Calculated properties

rutile TiO2 with 2 N for O and 1 O vacancy in 8 formula units, lowest arrangement found, stress-free, space group Imm2, the ideal rutile cell's axes a ≤ b, single domain at 0 K and fixed strain by r2SCAN+rVV10 with PBEsol's Born charges and ε∞ (remark: this method missed its lab check; undoped rutile TiO2 comes out much too soft) -> lowest principal static dielectric constant 52.1, intermediate principal component of the diagonalized static dielectric tensor 62.8, largest principal static dielectric constant 87.6
electron-induced dipolar dissociation of gaseous AsO2 into O⁻ and AsO⁺ by ωB97M-V//ωB97X-D3(BJ) (remark: not checked against measurements) -> thermochemical onset at 0 K 10.37 eV
bixbyite In2O3, (V_O–H_i) defect complex, C1-symmetric defect with net charge +1 by PBEsol at r2SCAN's lattice (remark: the H fills the vacancy) -> minimum H-In bond distance at the defect site 2.056 Å
pristine (100) surface of TiN, reaction RuO4 → RuO4* (between the inhibitors) at a full inhibitor layer of benzotriazole (bound by benzotriazole → C6H4N3* + ½ H2; 5.0 per nm²), supercell area 1.78 nm², p_gas = 10 Pa by transition-state theory on rev-vdW-DF2//r2SCAN+rVV10 (remark: not checked against measurements; from a constrained structure, not a true saddle; the adsorbed precursor is ionized, so this holds only at about one per cell; the top may be a constrained point on the way into the layer; with estimated vibrations) -> common logarithm of the forward reaction rate coefficient (per second, from the adsorbed state) at 250 °C -18.5